Calculated properties

[LDA] TiZr3SeTe7 (space group P3m1), P dopant on a Te site (P_Te) (site 6 of 7), site fraction 1/21: electronic DOS in a window of about ±0.4 eV centered on the Fermi energy = 0.456 states/eV per atom
[SOGGA] YRh3B2 (space group P6/mmm), Ga substituting for B, 1 in 12: electronic DOS in a window of about ±0.4 eV centered on the Fermi energy = 0.384 states/eV per atom
[r2SCAN] Au2Ni4ZrHf3 (space group Amm2): electronic DOS in a window of about ±0.4 eV centered on the Fermi energy = 0.595 states/eV per atom, excess enthalpy over a mechanical mixture of P4/mbm Hf2Ni2Au and P4/mbm Zr2Ni2Au = 1.258 meV per atom
[optB88-vdW] CaTiIr2Ge (space group I-4m2), neutral Ti-on-Ca antisite, 25-atom cell: electronic DOS in a window of about ±0.4 eV centered on the Fermi energy = 0.689 states/eV per atom
[GAM] δ-AuSn (space group P63/mmc): electronic DOS in a window of about ±0.4 eV centered on the Fermi energy = 0.338 states/eV per atom
[rVV10] ordered PtS0.5Se1.5 (space group Pm): electronic DOS in a window of about ±0.4 eV centered on the Fermi energy = 0.270 states/eV per atom
[r²SCAN+SOC] Y6RuSb2 (space group P-62m), neutral Y vacancy (11-fold site), 27-atom cell: electronic DOS in a window of about ±0.4 eV centered on the Fermi energy = 0.858 states/eV per atom
[TASK] ZnRh4Sc3 (space group R-3m) (remark: doubtful: the k-mesh, or the interpolation on it, may be too coarse): electronic DOS in a window of about ±0.4 eV centered on the Fermi energy = 0.279 states/eV per atom
[vdW-DF2] CoIr3 (space group P-6m2), Ni dopant on a Co site (Ni_Co), site fraction 1/9: electronic DOS in a window of about ±0.4 eV centered on the Fermi energy = 1.278 states/eV per atom, degree of spin polarisation around EF = -2.43 %, total spin moment per cell = 14.59 μ_B, largest atomic spin magnetic moment = 1.510 μ_B
[LDA (VWN)] Zn8S3O2SeTe2 (space group Pmm2): electronic DOS in a window of about ±0.4 eV centered on the Fermi energy = 0.122 states/eV per atom
[HSE06] CuY2Se (space group P2_1/m), neutral Se monovacancy (V_Se), 32 atoms per supercell: electronic DOS in a window of about ±0.4 eV centered on the Fermi energy = 0.535 states/eV per atom
[LDA] NiHfSi2 (space group P4/nmm), Fe dopant on a Ni site (Fe_Ni), site fraction 1/8: electronic DOS in a window of about ±0.4 eV centered on the Fermi energy = 0.578 states/eV per atom
[r2SCAN] La2Rh3AuGa4 (space group P-4m2), neutral H interstitial, 30-atom cell: electronic DOS in a window of about ±0.4 eV centered on the Fermi energy = 0.654 states/eV per atom
[HSE06] Al3Ga2N3P2 (space group R3m), Si dopant on a P site (Si_P) (next to 1 Al and 3 Ga), site fraction 1/8: electronic DOS in a window of about ±0.4 eV centered on the Fermi energy = 0.068 states/eV per atom
[r2SCAN] Si4C (space group C2/m), neutral Si monovacancy (V_Si) (site 3 of 4), 30 atoms per supercell: electronic DOS in a window of about ±0.4 eV centered on the Fermi energy = 0.172 states/eV per atom
[r2SCAN] β-ZnCePO: electronic DOS in a window of about ±0.4 eV centered on the Fermi energy = 0.441 states/eV per atom, degree of spin polarisation around EF = 86.85 %, largest atomic spin magnetic moment = 0.928 μ_B
[PBEsol] ZnNi12Ge3 (space group Im-3m): electronic DOS in a window of about ±0.4 eV centered on the Fermi energy = 0.962 states/eV per atom, degree of spin polarisation around EF = -15.10 %, largest atomic spin magnetic moment = 0.144 μ_B, excess enthalpy over a mechanical mixture of Pm-3m Ni3Ge and Pm-3m Ni3Zn = 1.950 meV per atom
[PBEsol] Cu3MnN (space group Pm-3m): electronic DOS in a window of about ±0.4 eV centered on the Fermi energy = 0.648 states/eV per atom, degree of spin polarisation around EF = -50.19 %, largest atomic spin magnetic moment = 3.687 μ_B, excess enthalpy over a mechanical mixture of Pm-3m Cu4N and Pm-3m Mn4N = 323.7 meV per atom
[HSE06] TiHfAsP (space group P-6m2), Zr dopant on a Hf site (Zr_Hf), site fraction 1/8: electronic DOS in a window of about ±0.4 eV centered on the Fermi energy = 0.263 states/eV per atom
[PBEsol] NbTi3Zr2N6 (space group P3m1): electronic DOS in a window of about ±0.4 eV centered on the Fermi energy = 0.392 states/eV per atom
[HSE03] Zn4Pt3La2Mg (space group C222), Hg dopant on a Zn site (Hg_Zn) (site 1 of 3), site fraction 1/12: electronic DOS in a window of about ±0.4 eV centered on the Fermi energy = 0.450 states/eV per atom
[r2SCAN] Ca2Pt2Ga (space group P-1): electronic DOS in a window of about ±0.4 eV centered on the Fermi energy = 0.327 states/eV per atom
[AM05] Ni4Ti3 (space group R-3): electronic DOS in a window of about ±0.4 eV centered on the Fermi energy = 0.881 states/eV per atom
[PBEsol] HfNb4C3 (space group P63/mmc), N substituting for C (site 2 of 2), 16.7% N: electronic DOS in a window of about ±0.4 eV centered on the Fermi energy = 0.600 states/eV per atom